crystal & space group & case & theory & remark & result \\
\hline
In$_{4}$Pd$_{3}$Pt & #6 & - & GAM & - & density of states within about 0.2 eV of the Fermi level 0.410 states/eV per atom \\
S$_{5}$SeTaTi$_{2}$ & #156 & under 3 GPa & r2SCAN+D3(BJ) & without LO-TO splitting & highest zone-center phonon 420 cm⁻¹ \\
Al$_{3}$As$_{2}$In$_{2}$Sb$_{3}$ & #160 & -4.5% biaxial strain in (0001), no Poisson relaxation & SevenNet-0 (machine-learned potential) & without LO-TO splitting & highest zone-center phonon 342 cm⁻¹ \\
Co$_{2}$HfZnZr & #44 & - & PBEsol & - & density of states within about 0.2 eV of the Fermi level 0.884 states/eV per atom; shear modulus (Hill average) 48.78 GPa; Young's modulus (Hill average) 133.0 GPa; Poisson's ratio (Hill average) 0.363; longitudinal speed of sound in a polycrystal 4.779 km/s; transverse speed of sound in a polycrystal 2.213 km/s \\